First-principles data

With r2SCAN meta-GGA, we obtain for Sb substituting for Cd (site 1 of 4) in Cd4Zn2S5Se (P3m1) (1 in 12) a substitution energy of 2.8 eV.
Calculations on the (010) facet of In2F3 (C2/m) (slab thickness = 4.3 Å) with r2SCAN meta-GGA yield a calculated band gap of 2.3 eV.
Calculations on the (11-20) facet of In2MgAs2 (P63/mmc) (slab thickness = 8.1 Å) with HSE06 hybrid DFT (remark: doubtful: it includes the strain energy of another functional's geometry) yield a surface energy of 0.6 J/m².
Calculations on Ti4N2AsSb (P-6m2) with r2SCAN meta-GGA yield a lattice constant a of 3.226 Å and a lattice constant c of 12.17 Å.
With GGA-PBEsol, we obtain for a neutral aluminum vacancy in AlMoSr2O6 (Fm-3m) (cell size N_atoms = 40) a density of states within about 0.4 eV of the Fermi level of 0.171 states/eV per atom, a spin polarisation near the Fermi level of 9.79 %, a net spin moment of the cell of 0.393 μB and a largest spin moment on one atom of 0.096 μB.
With GGA-PBEsol, we obtain for substitutional titanium on the scandium site in GaCo3Sc2 (R-3m) (site fraction 1/8) a lattice constant a of 4.953 Å, a lattice constant c of 11.41 Å, a mean distance from the doped site to its 16 nearest neighbours of 2.843 Å and a change in volume per atom of -1.071 %.
With GGA-PBEsol, we obtain for a neutral germanium vacancy in Ga3Ba4Ge (Pmm2) (cell size N_atoms = 32) a density of states within about 0.4 eV of the Fermi level of 0.948 states/eV per atom.
Calculations on substitutional cadmium on the mercury site in SnHgAg2Te4 (I-42m) (site fraction 1/4) with HSE06 hybrid DFT (remark: doubtful: it includes the strain energy of another functional's geometry) yield a substitution energy of -0.6 eV.
With optPBE-vdW, we obtain for substitutional antimony on the aluminum site (site 1 of 3) in Al2Ti (Cmmm) (site fraction 1/24) (remark: doubtful: it includes the strain energy of another functional's geometry) a substitution energy of 1.2 eV.
Calculations on Mo2W4Ta3 (P-3m1) with GGA-PBEsol yield a lowest optical phonon at the zone centre (negative if imaginary) of 106.0 cm⁻¹.
With HSE06 hybrid DFT, we obtain for substitutional antimony on the arsenic site in La2AsSe (Pmmn) (site fraction 1/8) a density of states within about 0.4 eV of the Fermi level of 0.304 states/eV per atom.
Calculations on the (110) facet of In2AsSb (Pmc21) (slab thickness = 7.7 Å) with r2SCAN meta-GGA yield an electron affinity of 3.9 eV.
Calculations on the (001) surface of Au5Ag6Zn (Immm) (12.0 Å film) with GGA-PBEsol yield a work function of 4.7 eV.
Calculations on AlInS2 (Ima2) with GGA-PBEsol yield a bulk modulus of 35 GPa.
Calculations on substitutional zinc on the tin site in hexagonal SnNi3 (site fraction 1/6) with r2SCAN meta-GGA (remark: doubtful: the average over energy may be far from the value at the Fermi level itself, and can even change the other way) yield a density of states within about 0.4 eV of the Fermi level of 0.952 states/eV per atom.
Calculations on the (0001) surface of Mg3BN3 (P63/m) (4.5 Å film) with WC (remark: doubtful: it includes the strain energy of another functional's geometry) yield a surface energy of 0.7 J/m².
With DFT-LDA, we obtain for a neutral platinum vacancy (site 5 of 5) in Cu5Pt7 (Pmm2) (Cu-rich case, periodic cell with 36 atoms) (remark: doubtful: it includes the strain energy of another functional's geometry) a formation energy of 2.0 eV.
With GGA-PBEsol, we obtain for the (110) facet of Pd2ZrMg (Fm-3m) (slab thickness = 9.2 Å) a surface energy of 1.5 J/m².
Calculations on the (0001) facet of Cu8Ag (R-3) (slab thickness = 18.8 Å) with HSE06 hybrid DFT yield a work function of 4.6 eV.
Calculations on the (110) facet of AuMgSr2 (P4/mmm) (slab thickness = 8.1 Å) with HSE06 hybrid DFT yield a calculated band gap of 0.0 eV.
With r2SCAN meta-GGA, we obtain for the (001) surface of TiMnO4 (P2/c) (9.7 Å film) (remark: not the ground state) an electron affinity of 5.8 eV.
Calculations on a neutral O interstitial in Sr3IrN3 (P63/m) (28-atom cell) with rMS-RPBEl yield a density of states within about 0.4 eV of the Fermi level of 0.581 states/eV per atom.
With GGA-PBEsol, we obtain for MnTi4Zr (C2/m) a calculated band gap of 0.0 eV.
Calculations on substitutional iron on the manganese site (next to 8 Mn) in CoMn3 (Fm-3m) (site fraction 1/24) with GGA-PBEsol (remark: doubtful) yield a lattice constant a of 5.614 Å, a mean distance from the doped site to its 8 nearest neighbours of 2.420 Å and a change in volume per atom of 0.087 %.